Computed values

- TiTa3Nb2N6 (R32): r2SCAN+SOC density of states within about 0.4 eV of the Fermi level 0.275 states/eV per atom
- monoclinic Ga4AlInN4SbP (Cm): r2SCAN+SOC density of states within about 0.4 eV of the Fermi level 0.193 states/eV per atom
- tetragonal Zr8Fe3Ni intermetallic (P422): optB88-vdW density of states within about 0.4 eV of the Fermi level 1.142 states/eV per atom
- monoclinic MoWTi2Si2Ge6 (C2): r2SCAN+SOC density of states within about 0.4 eV of the Fermi level 0.380 states/eV per atom
- tetragonal Sc3CuIn2 intermetallic (P4/mmm): HSE12 density of states within about 0.4 eV of the Fermi level 0.403 states/eV per atom, spin polarisation near the Fermi level 11.99 %, largest spin moment on one atom 0.327 μB
- La2AlGe (C2): HSE03 density of states within about 0.4 eV of the Fermi level 0.733 states/eV per atom
- monoclinic NbAl intermetallic (C2/m): HSE06 density of states within about 0.4 eV of the Fermi level 0.380 states/eV per atom, highest zone-centre vibration of the computed cell 331.2 cm⁻¹
- monoclinic Ta2NbRu6Pt3 intermetallic (C2/m), P = 6 GPa: WC density of states within about 0.4 eV of the Fermi level 0.722 states/eV per atom